Simulation summary

- tetragonal CaPbZn2F8 (I-4, tetragonal): DFT (r2SCAN) formation enthalpy -2.97 eV/atom
- SnV2O6 (P-31m): DFT (r2SCAN) formation enthalpy -2.33 eV/atom
- tetragonal Ta2RhAu (P4/mmm, tetragonal): DFT (r2SCAN) formation enthalpy -0.27 eV/atom
- tetragonal GdCo9Si2 (I41/amd, tetragonal): DFT (r2SCAN) formation enthalpy -0.21 eV/atom
- monoclinic Ga3Am(BO3)4 (C2, monoclinic): DFT (r2SCAN) formation enthalpy -2.51 eV/atom
- orthorhombic Ni4Se3S (Pmn21, orthorhombic): DFT (r2SCAN) formation enthalpy -0.33 eV/atom
- cubic La3In5O12 (Ia-3d, cubic): DFT (r2SCAN) formation enthalpy -2.52 eV/atom
- orthorhombic HfTiSb (Pnma, orthorhombic): DFT (r2SCAN) formation enthalpy -0.59 eV/atom
- monoclinic Ni3RhAs8 (P2/m, monoclinic): DFT (r2SCAN) formation enthalpy -0.34 eV/atom
- orthorhombic CrNi14Ir (Amm2, orthorhombic): DFT (r2SCAN) formation enthalpy 0.03 eV/atom
- La4P2TeS (P2/m): r²SCAN+rVV10 formation enthalpy -2.02 eV/atom
- monoclinic C14H16N2S2 (P21/c, monoclinic): r²SCAN+rVV10 formation enthalpy 0.00 eV/atom